Calculated properties

Q: What does r2SCAN give for BaNi3Al2 (P6/mmm)?
A: The real permittivity ε′ at 633 nm is -7.3 and the imaginary part of the dielectric function at 633 nm is 9.2.

Q: What does r2SCAN+rVV10 give for CdBi2 (C2/m)?
A: The formation energy is 0.09 eV/atom.

Task: estimate the r2SCAN+rVV10 result for BaAgTaSe4 (P21/m).
Answer: mh* (⊥ bc plane) 0.84 m_0, hole effective mass along b 1.2 m_0 and c-axis hole mass mh,c 3.5 m_0

Task: estimate the r2SCAN+U result for VCr2GaO6 (No. 146).
Answer: bulk elastic modulus 233 GPa

Q: What does r2SCAN + SOC give for In3K2CsF12 (No. 166)?
A: The r2SCAN-calculated gap including spin-orbit effects is 5.32 eV.

Task: estimate the r2SCAN+rVV10 result for Ga5P3Te3 (No. 25).
Answer: average atomic basin volume of gallium from Bader analysis 16.1 Å^3, average atomic basin volume of phosphorus from Bader analysis 26.6 Å^3 and average atomic basin volume of tellurium from Bader analysis 36.4 Å^3

Q: What does r2SCAN give for Rh6RuCr3 (No. 11)?
A: The DOS(EF) is 0.93 per eV per atom.

Q: What does r2SCAN shifted to the HSE06 gap give for TlIr(SO4)2 (P-3)?
A: The static refractive index n(0) is 1.83, the electronic contribution to the dielectric constant is 3.35, the refractive index at a wavelength of 589 nm is 1.86, the optical birefringence (λ → ∞) is 0.007, the Δn at 589 nm is 0.005 and the Abbe no. is 39.